According to HSE06, K3H2F (Immm) has a polycrystalline transverse sound velocity of 2.703 km/s and a Debye temperature from elastic constants of 320.6 K. According to PET-OMat-S (machine-learned potential), PdNi₂Ti₂ (C2/m) has a polycrystalline transverse sound velocity of 2.411 km/s and a Debye temperature from elastic constants of 337.9 K. According to SevenNet-l3i5 (machine-learned potential), Co₂Ru₂YLaB₄ (C222) has a polycrystalline transverse sound velocity of 2.515 km/s and a Debye temperature from elastic constants of 350.5 K. According to PET-MAD-S 1.6 (machine-learned potential), Hf3Rh6Zn2Ga (Immm) has a polycrystalline transverse sound velocity of 2.407 km/s and a Debye temperature from elastic constants of 325.9 K. At the GGA-PBEsol level, In₃Na₂Br₅ (C2/m) shows a polycrystalline transverse sound velocity of 1.290 km/s and a Debye temperature from elastic constants of 137.3 K. At the SevenNet-l3i5 (machine-learned potential) level, ordered Ba₀.₂₅Sr₀.₇₅CuSb (C2/m) shows a polycrystalline transverse sound velocity of 1.902 km/s and a Debye temperature from elastic constants of 210.3 K. At the PET-OMAD-S (machine-learned potential) level, Ga₂IrRu (P4/mmm) shows a polycrystalline transverse sound velocity of 2.623 km/s and a Debye temperature from elastic constants of 367.0 K. At the GGA-PBEsol level, Ag₃SbS₂TeSe (P1) shows a polycrystalline transverse sound velocity of 1.364 km/s and a Debye temperature from elastic constants of 154.2 K. According to GGA-PBEsol, ZrCuNi3Ga (R3m) has a polycrystalline transverse sound velocity of 2.630 km/s and a Debye temperature from elastic constants of 376.4 K. At the GGA-PBEsol level, CsH₂P (Cm) shows a polycrystalline transverse sound velocity of 1.660 km/s and a Debye temperature from elastic constants of 199.0 K. According to MACE-MPA-0 (machine-learned potential), ordered BaMg₀.₅Cd₀.₅ZnAu₂ (C222) has a polycrystalline transverse sound velocity of 1.361 km/s and a Debye temperature from elastic constants of 155.9 K. According to GGA-PBEsol, Ag₄Ni₄Ge (I4/mmm) has a polycrystalline transverse sound velocity of 2.046 km/s and a Debye temperature from elastic constants of 287.2 K. According to GGA-PBEsol, BiCaS₂Cl (C2/m) has a polycrystalline transverse sound velocity of 1.981 km/s and a Debye temperature from elastic constants of 222.4 K. At the GGA-PBEsol level, AlTlPAs (Cc) shows a polycrystalline transverse sound velocity of 2.393 km/s and a Debye temperature from elastic constants of 272.7 K. At the r²SCAN level, CsBr (P6₃/mmc) (P63/mmc before relaxation) shows a polycrystalline transverse sound velocity of 1.177 km/s and a Debye temperature from elastic constants of 107.5 K. Experimentally, CsBr (CsCl type, Pm-3m) has a transverse speed of sound of 1.413 km/s (single crystal, 286 K, Hill average of single-crystal constants, ultrasonic pulse). Experimentally, CsBr (Pm-3m) has a Debye temperature of 151 K. At the PET-OMAD-S (machine-learned potential) level, ordered Mg₀.₅Zn₀.₅SiSbP (C2) shows a polycrystalline transverse sound velocity of 2.678 km/s and a Debye temperature from elastic constants of 310.3 K. At the r²SCAN level, Pt₉FeMn₂ (P-3m1) shows a polycrystalline transverse sound velocity of 2.294 km/s and a Debye temperature from elastic constants of 311.2 K. At the r²SCAN level, ordered Ga₀.₂₅Al₀.₇₅P₀.₂₅Sb₀.₇₅ (Pm) shows a polycrystalline transverse sound velocity of 2.951 km/s and a Debye temperature from elastic constants of 325.7 K. According to HSE06, Pd₃NiRu₄P₄ (P-43m) has a polycrystalline transverse sound velocity of 3.262 km/s and a Debye temperature from elastic constants of 454.7 K. At the PET-OMat-S (machine-learned potential) level, La2MgScNi4Ga4 (C2/m) shows a polycrystalline transverse sound velocity of 2.095 km/s and a Debye temperature from elastic constants of 265.1 K. At the SevenNet-l3i5 (machine-learned potential) level, Mg₃LiSc₈ (Cm) shows a polycrystalline transverse sound velocity of 2.758 km/s and a Debye temperature from elastic constants of 320.0 K. At the SevenNet-0 (machine-learned potential) level, GaAlFe (Fdd2) shows a polycrystalline transverse sound velocity of 2.285 km/s and a Debye temperature from elastic constants of 326.4 K. According to GGA-PBEsol, InGaAl4N6 (Cm) has a polycrystalline transverse sound velocity of 4.681 km/s and a Debye temperature from elastic constants of 689.8 K. At the GGA-PBEsol level, ordered Al₀.₅InGa₀.₅SSe₂ (P1) shows a polycrystalline transverse sound velocity of 1.888 km/s and a Debye temperature from elastic constants of 211.8 K. According to GGA-PBEsol, Al₂Sc₂GeO₈ (C2/m) has a polycrystalline transverse sound velocity of 4.100 km/s and a Debye temperature from elastic constants of 623.0 K. According to GGA-PBEsol, CsBrF₂ (Pnnm) has a polycrystalline transverse sound velocity of 0.973 km/s and a Debye temperature from elastic constants of 108.3 K. At the GGA-PBEsol level, ordered BeZnSe₀.₅S₁.₅ (C2) shows a polycrystalline transverse sound velocity of 3.414 km/s and a Debye temperature from elastic constants of 438.4 K. According to MACE-MPA-0 (machine-learned potential), AgIrCaBaN (Imma) has a polycrystalline transverse sound velocity of 1.904 km/s and a Debye temperature from elastic constants of 221.4 K. According to GGA-PBEsol, ordered YSc₀.₅In₀.₅N₂ (Cmmm) has a polycrystalline transverse sound velocity of 4.334 km/s and a Debye temperature from elastic constants of 605.1 K. According to SOGGA11, B₃N₂P (Imm2) has a polycrystalline transverse sound velocity of 8.677 km/s and a Debye temperature from elastic constants of 1449 K. According to GGA-PBEsol, K4Li4SeSTe2 (I4mm) has a polycrystalline transverse sound velocity of 2.235 km/s and a Debye temperature from elastic constants of 250.0 K. According to GGA-PBEsol, InLi₂RbBr₅Cl (P1) has a polycrystalline transverse sound velocity of 1.422 km/s and a Debye temperature from elastic constants of 149.9 K.